When TiNbRh5Cu2Al5 (space group P4mm) is calculated with PBEsol, the enthalpy of formation is -0.73 eV atom⁻¹.
We ran RPBE on a free-standing 2D crystal of Zr2TeSe3 (remark: doubtful: it includes the strain energy of another functional's geometry) and found that its enthalpy of formation is -1.19 eV atom⁻¹.
When Fe2CoNiB2 (space group Cm) is calculated with revPBE (remark: doubtful: it includes the strain energy of another functional's geometry), the enthalpy of formation is -0.21 eV atom⁻¹.
When Sn5Si3 (space group P-43m) is calculated with PW91, the enthalpy of formation is 0.14 eV atom⁻¹.
When a sheet of Ta2PdS6 (space group C2/m) (1 layer) is calculated with rev-vdW-DF2, the enthalpy of formation is -0.98 eV atom⁻¹.
We ran PET-OMAD-S (machine-learned potential) on NbMo3Se8 (space group Pmm2) (remark: doubtful: it includes the strain energy of another functional's geometry) and found that its enthalpy of formation is -0.76 eV atom⁻¹.
We ran SevenNet-l3i5 (machine-learned potential) on Mn9Ag2IrN3 (space group P-3m1) and found that its enthalpy of formation is -0.15 eV atom⁻¹.
We ran SevenNet-l3i5+D3(BJ) (machine-learned potential) on W4SSe7 (space group Cm) and found that its enthalpy of formation is -0.63 eV atom⁻¹.
When WMo3Te3S2Se3 (space group Pm) is calculated with rev-vdW-DF2, the enthalpy of formation is -0.55 eV atom⁻¹.
When Na2NiAlF7 (space group Imma) is calculated with r2SCAN, the enthalpy of formation is -3.14 eV atom⁻¹.
We ran r2SCAN on Ba3Zr2SnO9 (space group Cmmm) and found that its enthalpy of formation is -3.23 eV atom⁻¹.
We ran r2SCAN+rVV10 on MnCoSi (space group Pnma) (remark: doubtful: it includes the strain energy of another functional's geometry) and found that its enthalpy of formation is -0.43 eV atom⁻¹.